GGA-PBEsol predicts that FePt₃Cu₂ (Cmmm) (remark: without LO-TO splitting) has a highest-frequency Γ mode without LO–TO splitting of 248 cm⁻¹.

HISS gives a neutral W-on-Ta antisite (3-fold site) in Ta₂NbWC₃ (R3m) (28-atom cell) a N(E) within ~0.4 eV of E_F of 0.301 states/eV per atom.

r²SCAN gives Si on the Ga site (4-fold site) in Ba₂Au₄ZnGa₃ (C222) (1 in 9) a N(E) within ~0.4 eV of E_F of 0.463 states/eV per atom.

GGA-PBEsol predicts that HfZr₂Rh₃ (Immm) (remark: without LO-TO splitting) has a highest-frequency Γ mode without LO–TO splitting of 194 cm⁻¹.

BEEF-vdW gives a neutral vacancy on the Po sublattice (5-fold site) in CaLu₂Po₄ (P2/m) (28-atom cell) a calculated largest E_g near the Fermi energy of 0.298 eV and a calculated HOMO-LUMO energy gap ΔE_HL of 0.298 eV.

HSE12s predicts that the (100) SrMgSi surface (Pnma) (7.7 Å film) has an E_vac − E_CBM of 3.19 eV.

PET-OMAD-S (machine-learned potential) predicts that the (001) surface of IrAl3 (Cmcm) (4.2 Å film) has a surface energy γ of 1.92 J/m².

HSE predicts that As on the Si site in Ca₂Pt₆Si₃ (P31m) (1 in 9) has a N(E) within ~0.4 eV of E_F of 0.297 states/eV per atom.

GGA-PBEsol gives MgCd2ZnO4 (C2/m) (remark: doubtful) a hole effective mass m_h* harmonically averaged over directions of 0.875 m_0.

GGA-PBEsol gives a neutral S-on-Ni antisite in NiAsS (P213) (24-atom cell, from the pure elements) an energy of formation of 2.29 eV.

HSE predicts that the (010) surface of Sn2Te5 (C2/m) (4.3 Å film) has an ionization potential (IP) of 5.30 eV.

r²SCAN+SOC gives the (112̄0) CsLiTlBi surface (R3m) (9.8 Å film) (remark: doubtful: it includes the strain energy of another functional's geometry) a surface energy γ of 0.28 J/m².